Crystal	Symmetry	System	Method	Result
ZrAu2Al	Fm-3m	-	DFT-PBEsol	density of states within about 0.2 eV of the Fermi level 0.345 states/eV per atom; mean Fermi velocity 6.982 10⁵ m/s; shear modulus (Hill average) 21.99 GPa; Young's modulus (Hill average) 62.95 GPa; elastic constant C11 165.8 GPa; elastic constant C12 145.9 GPa
monoclinic tungsten diarsenide (WAs2)	No. 12	-1% equibiaxial strain in (001)	DFT-HSE06	density of states within about 0.2 eV of the Fermi level 0.200 states/eV per atom; energy relative to the unstrained cell 3.427 meV/atom; mean in-plane stress, positive in tension -3.529 GPa
CrB-type niobium monoboride	-	-1.6% equibiaxial strain in (001)	OFR2	density of states within about 0.2 eV of the Fermi level 0.223 states/eV per atom; mean Fermi velocity 6.032 10⁵ m/s; energy relative to the unstrained cell 11.48 meV/atom; mean in-plane stress, positive in tension -10.18 GPa
trigonal Cd2OTe	No. 156	P = 1 GPa	mTASK	density of states within about 0.2 eV of the Fermi level 0.160 states/eV per atom; mean Fermi velocity 3.553 10⁵ m/s
monoclinic NbVB8	No. 12	-	DFT-PBEsol	density of states within about 0.2 eV of the Fermi level 0.308 states/eV per atom
tetragonal LaOs2Al2B	No. 123	-	DFT-PBEsol	density of states within about 0.2 eV of the Fermi level 0.340 states/eV per atom; shear modulus (Hill average) 108.8 GPa; Young's modulus (Hill average) 266.3 GPa; elastic constant C11 394.3 GPa; elastic constant C12 96.58 GPa; elastic constant C13 60.39 GPa
Al3Zr	P4/mmm	-	r²SCAN-L	density of states within about 0.2 eV of the Fermi level 0.726 states/eV per atom; mean Fermi velocity 4.309 10⁵ m/s
orthorhombic TiAg2	No. 65	-	rSCAN	density of states within about 0.2 eV of the Fermi level 0.656 states/eV per atom; spin polarisation near the Fermi level 23.24 %; largest spin moment on one atom 1.278 μB
hexagonal LaCuSi	No. 194	[11-20] axis strained uniaxially by -1.5%	TM	density of states within about 0.2 eV of the Fermi level 0.652 states/eV per atom
tetragonal SrNiSi	No. 129	-	rev-vdW-DF2	density of states within about 0.2 eV of the Fermi level 0.625 states/eV per atom
hexagonal tungsten carbide	-	[0001] axis strained uniaxially by +1.6%	optPBE-vdW	density of states within about 0.2 eV of the Fermi level 0.138 states/eV per atom; energy relative to the unstrained cell 6.997 meV/atom; uniaxial stress, positive in tension 13.14 GPa
trigonal barium disilicide	No. 164	[0001] axis strained uniaxially by +1.2%	OFR2	density of states within about 0.2 eV of the Fermi level 0.285 states/eV per atom; mean Fermi velocity 5.372 10⁵ m/s; energy relative to the unstrained cell 0.378 meV/atom; uniaxial stress, positive in tension 0.796 GPa